Simulation summary

When strontium and molybdenum co-doped ZrO2, monoclinic P21/c polymorph, 6.25% and 6.25% of cation sites respectively (no applied stress, one SQS realization with cell contents Zr28Sr2Mo2O64) is calculated with r²SCAN (remark: not checked against measurements), the total energy difference with respect to the polar Pca2_1 polymorph is -27.5 meV per formula unit.
We ran HSE06 on r2SCAN+rVV10 geometries on antipolar orthorhombic (Pbca) HfO2 with La on 3.12% of the cation sites and V on 3.12% of the cation sites (stress-free, one quasi-random Hf30LaVO64 cell) (remark: not checked against measurements) and found that its total energy difference with respect to the polar Pca2_1 polymorph is -2.0 meV per formula unit.
We ran GGA-PBEsol on barium and tantalum co-doped Hf0.5Zr0.5O2, monoclinic P21/c polymorph, 3.12% and 6.25% of cation sites respectively (no applied stress, one SQS realization with cell contents Zr15Hf14Ta2BaO64) (remark: not checked against measurements) and found that its total energy difference with respect to the polar Pca2_1 polymorph is -48.3 meV per formula unit.
We ran GGA-PBEsol on antipolar orthorhombic (Pbca) Hf0.5Zr0.5O2 with Ge on 3.12% of the cation sites and Ti on 3.12% of the cation sites (stress-free, one quasi-random Hf15Zr15GeTiO64 cell) (remark: not checked against measurements) and found that its total energy difference with respect to the polar Pca2_1 polymorph is -3.0 meV per formula unit.
When the non-polar Pbcn phase of HfO2 with 6.25% of the cations replaced by Tm and 1.56% of the O sites vacant for charge compensation (no applied stress, one SQS realization with cell contents Hf30Tm2O63) is calculated with r2SCAN+rVV10 (remark: not checked against measurements), the total energy difference with respect to the polar Pca2_1 polymorph is 92.0 meV per formula unit.
We ran r²SCAN on HfO2 in the antipolar Pbca structure, dual-substituted on the cation sublattice with 6.25% Ca and 12.5% Nb (no applied stress, one SQS realization with cell contents Hf26Nb4Ca2O64) (remark: not checked against measurements) and found that its total energy difference with respect to the polar Pca2_1 polymorph is -12.4 meV per formula unit.
When Sc-doped antipolar orthorhombic Pbca Hf0.25Zr0.75O2 with 12.5% Sc on the cation sites and 3.12% charge-compensating O vacancies on the O sites (no applied stress, one SQS realization with cell contents Zr21Hf7Sc4O62) is calculated with DFT-LDA (remark: not checked against measurements), the total energy difference with respect to the polar Pca2_1 polymorph is -3.5 meV per formula unit.
We ran r2SCAN+rVV10 on tetragonal (P42/nmc) HfO2 with Y on 6.25% of the cation sites and compensating vacancies on 1.56% of the O sites, with the dopants filling adjacent cation planes in turn, normal to the polar phase's c axis (stress-free, Hf30Y2O63 cell) (remark: this method missed its lab check) and found that its total energy difference with respect to the polar Pca2_1 polymorph is 39.0 meV per formula unit.
When yttrium and phosphorus co-doped Hf0.5Zr0.5O2, monoclinic P21/c polymorph, 3.12% and 3.12% of cation sites respectively (no applied stress, one SQS realization with cell contents Hf15Zr15YPO64) is calculated with GGA-PBEsol (remark: not checked against measurements), the total energy difference with respect to the polar Pca2_1 polymorph is -41.3 meV per formula unit.
When La,H-codoped monoclinic Hf0.5Zr0.5O2 (P21/c) with La on 6.25% of cation sites and H on 3.12% of anion sites (no applied stress, one SQS realization with cell contents Hf15Zr15La2O62H2) is calculated with GGA-PBEsol (remark: not checked against measurements), the total energy difference with respect to the polar Pca2_1 polymorph is -27.7 meV per formula unit.
When tetragonal P42/nmc Hf0.5Zr0.5O2 with Mg and Ta substituting 6.25% and 12.5% of the cations, respectively (no applied stress, one SQS realization with cell contents Hf13Zr13Ta4Mg2O64) is calculated with DFT-LDA (remark: the same calculation in r2SCAN+rVV10 missed its lab check; the tetragonal cell is distorted, and is tetragonal only on average), the total energy difference with respect to the polar Pca2_1 polymorph is 30.8 meV per formula unit.
When monoclinic (P21/c) Hf0.25Zr0.75O2 with Ba on 6.25% of the cation sites and compensating vacancies on 3.12% of the O sites (stress-free, one quasi-random Zr23Hf7Ba2O62 cell) is calculated with r²SCAN (remark: not checked against measurements), the total energy difference with respect to the polar Pca2_1 polymorph is -25.5 meV per formula unit.
We ran GGA-PBEsol on t-phase ZrO2 (P42/nmc) doped with 12.5% V (cation-site basis) and 6.25% N (anion-site basis) (no applied stress, one SQS realization with cell contents Zr28V4O60N4) (remark: the same calculation in r2SCAN+rVV10 missed its lab check; the polar phase is strongly distorted; a more distorted form of the stress-free polar phase is lower; the tetragonal cell is distorted, and is tetragonal only on average) and found that its total energy difference with respect to the polar Pca2_1 polymorph is -14.5 meV per formula unit.
We ran r2SCAN+rVV10 on S-doped monoclinic ZrO2 (P21/c) with S on 6.25% of anion sites (fully relaxed Zr32O60S4 supercell) (remark: not checked against measurements) and found that its total energy difference with respect to the polar Pca2_1 polymorph is -57.4 meV per formula unit.
We ran HSE06 on r2SCAN+rVV10 geometries on Cr-doped antipolar orthorhombic Pbca HfO2 with 12.5% Cr on the cation sites and 3.12% charge-compensating O vacancies on the O sites (no applied stress, one SQS realization with cell contents Hf28Cr4O62) (remark: not checked against measurements) and found that its total energy difference with respect to the polar Pca2_1 polymorph is -3.9 meV per formula unit.
When tetragonal (P42/nmc) ZrO2 with Sc on 9.38% of the cation sites and V on 9.38% of the cation sites (stress-free, one quasi-random Zr26Sc3V3O64 cell) is calculated with r²SCAN (remark: the same calculation in r2SCAN+rVV10 missed its lab check), the total energy difference with respect to the polar Pca2_1 polymorph is -31.1 meV per formula unit.
We ran r²SCAN on antipolar orthorhombic (Pbca) ZrO2 with Ba on 6.25% of the cation sites and Ta on 12.5% of the cation sites (stress-free, one quasi-random Zr26Ta4Ba2O64 cell) (remark: not checked against measurements) and found that its total energy difference with respect to the polar Pca2_1 polymorph is -10.8 meV per formula unit.
We ran DFT-LDA on S-doped monoclinic HfO2 (P21/c) with S on 6.25% of anion sites (fully relaxed Hf32O60S4 supercell) (remark: not checked against measurements) and found that its total energy difference with respect to the polar Pca2_1 polymorph is -68.6 meV per formula unit.
We ran r2SCAN+rVV10 on Hf0.25Zr0.75O2:Mg (6.25 cat%) in the monoclinic P21/c phase with compensating V_O on 3.12% of sites (no applied stress, one SQS realization with cell contents Zr23Hf7Mg2O62) (remark: not checked against measurements) and found that its total energy difference with respect to the polar Pca2_1 polymorph is -38.5 meV per formula unit.
We ran r²SCAN on tetragonal P42/nmc ZrO2 with Sr and W substituting 3.12% and 3.12% of the cations, respectively (no applied stress, one SQS realization with cell contents Zr30SrWO64) (remark: the same calculation in r2SCAN+rVV10 missed its lab check) and found that its total energy difference with respect to the polar Pca2_1 polymorph is 9.9 meV per formula unit.